First-principles data

cubic Zn3MnTe4 (P-43m, cubic) | r²SCAN+rVV10 shifted to the HSE06 gap | refractive index in the long-wavelength limit 2.68 | electronic contribution to the dielectric constant 7.17 | index of refraction at 589 nm 2.95 | direct absorption onset at α = 1 μm⁻¹ 2.44 eV | calculated optical absorption onset relative to Eg 0.09 eV | direct absorption onset at α = 10 μm⁻¹ 3.08 eV
V2Cr2Mn (Cmcm) | r²SCAN | formation energy -0.07 eV atom⁻¹
SrRuO3 (Cmmm) | r²SCAN | ρλ along the worst axis 156 ×10⁻¹⁶ Ω m²
orthorhombic K2InI3 (Immm, orthorhombic) | r²SCAN+rVV10 | calculated energy gap 2.84 eV
monoclinic C15H22O (P21, monoclinic) | r²SCAN+rVV10 shifted to the HSE06 gap | real part of the refractive index for E ∥ b at 589 nm 1.63 | refractive index at 589 nm in a direction 26° from the a axis 1.65 | refractive index n for 589 nm light polarised at 19° to the c axis 1.77
tetragonal Hf4NbPd3 (P4/mmm, tetragonal) | r²SCAN | N_5d(EF) of Hf in states/(eV·Hf atom) 1.11 | N_4d(EF) of Nb in states/(eV·Nb atom) 1.42 | N_4d(EF) of Pd in states/(eV·Pd atom) 0.29
cubic NiCu3 (Pm-3m, cubic) | r²SCAN | volume 11.1 Å3/atom
Sr3Fe2O8 (R-3m) | r²SCAN+U | formation energy -2.07 eV atom⁻¹
triclinic C17H8F3N5 (P-1, triclinic) | r²SCAN+rVV10 | hole effective mass at 12° from the b axis 4.0 m0 | hole effective mass mh* at 10° from the (001) normal 6.4 m0 | m* of holes at 14° from the normal to (100) 19 m0
monoclinic K2AsS3 (C2/m, monoclinic) | r²SCAN+rVV10 | As–S nearest-neighbor distance 2.15 angstrom | K–S nearest-neighbor distance 3.16 angstrom
BaNi(SeO4)2 (R-3) | r²SCAN+U | hole effective density of states (Nv) at room temperature 4.1e+20 cm⁻³ | energy separation to the next valence band of the same spin 0.00 eV | ΔE to VB top of opposite spin 0.20 eV
tetragonal Pd6InAs (P4/mmm, tetragonal) | HSE06 | calculated energy gap 0.00 eV